{"compound": "β-Ga2O3 (C2/m) containing S_O defects at 6.3×10²⁰ cm⁻³ (1.11% of all O sites)", "system": "neutral dopant superlattice, 3 Ga nearest neighbors, 1 of them tetrahedrally coordinated, lattice fixed at the undoped r2SCAN value, without SOC", "method": "r²SCAN", "remark": "not checked against measurements", "number of itinerant carriers in the host bands per dopant": 0.00}
{"compound": "TaC", "space_group": "Fm-3m", "system": "free-standing 1.79 nm thick (100) film, 8 atomic layers, 300 K, current along [001]", "method": "PBEsol on rescaled r2SCAN geometries", "remark": "not checked against measurements", "ballistic conductance per unit width G/W [G₀/nm]": 21.9, "ballistic Landauer conductance per cross-sectional area G/A [×10¹⁵ S/m²]": 0.954, "conductance per unit cross section relative to bulk in the ballistic limit": 1.00, "bulk-normalized conductivity (CRTA, same τ as bulk)": 0.828}